| compound | case | theory | remark | result |
|---|---|---|---|---|
| disordered RuO<sub>2</sub> adlayer on Ru(0001) with surface OH coverage of 3.8 per nm² (model of native RuOx on Ru) | HfCl4 adsorbed on a full inhibitor layer of acetic acid (bound by AcOH + OH* → C2H3O2* + H2O; 3.8 per nm²), less one molecule per cell,, 1.57 nm² cell | r2SCAN+rVV10 | not checked against measurements; a better pose may have been missed; one patch of a glass that a learned potential made; the reference layer relaxed to a lower form | molecular adsorption energy (negative if bound) -1.86 eV |
| gaseous SO2⁺ | doublet, cation of: sulfur dioxide | ωB97X-D3(BJ) | - | r(S-O) (center to ligand) 1.416 Å; O–S–O angle 132 ° |
| gas-phase electron-impact dissociative ionization e + Al(SiH<sub>3</sub>)<sub>2</sub> → Al(SiH<sub>3</sub>)⁺ + SiH<sub>3</sub> + 2e | - | CCSD(T)//ωB97X-D3(BJ) | not checked against measurements | thermodynamic energy threshold E<sub>thr</sub> at 0 K 9.08 eV |
| polar Pca2₁ phase of HfO<sub>2</sub> with 6.25 cat.% Gd and compensating vacancies on 1.56% of O sites | (001) film at 0% biaxial strain, one quasi-random Hf30Gd2O63 cell, single domain, axis 1 the long one and 3 along the polarization as counted from fluorite | DFT (r2SCAN) | not checked against measurements | elastic tensor component C<sub>11</sub> 361 GPa; elastic tensor component C<sub>22</sub> 391 GPa; elastic tensor component C<sub>33</sub> 390 GPa; elastic tensor component C<sub>23</sub> 128 GPa; elastic tensor component C<sub>13</sub> 109 GPa; elastic tensor component C<sub>12</sub> 141 GPa |